Calculated properties

PBEsol predicts that C5 Sb6 Se5 (Cm, no. 8) has a density of 5.707 g/cm³, a mean distance to the nearest neighbour of 2.162 Å, a lattice constant a of 17.87 Å, a lattice constant b of 3.598 Å, a lattice constant c of 11.21 Å and a β of the conventional cell of 107.0 °.
optB88-vdW predicts that Ge2 Ni1 Ru2 Si1 (P3m1, no. 156) has a density of states within about 0.2 eV of the Fermi level of 0.955 states/eV per atom.
LDA gives ordered Cs0.5Li0.5PbCl3 (P4/mmm, no. 123) a computed band gap of 1.69 eV.
HSE06@PBE predicts that Cd1 I6 Pb2 (P3m1, no. 156) has a computed band gap of 2.58 eV.